Computed values

r2SCAN meta-GGA predicts that the (001) surface of Nb6Mo5Rh (Immm) (6.8 Å film) has an E_vac − EF of 4.69 eV. DFT (PBEsol) gives the (0 1 0) monoclinic Zn2SnAs3 surface (Cc) (18.3 Å thick) an E_vac − EF of 5.31 eV. DFT-LDA predicts that the (1 1 0) tetragonal Zr3Ti2Zn surface (P4/mmm) (4.3 Å thick) has an E_vac − EF of 4.03 eV. HSE06 hybrid DFT gives the (1 0 0) tetragonal LaZrAs surface (P4/nmm) (10.4 Å thick) an E_vac − EF of 3.19 eV.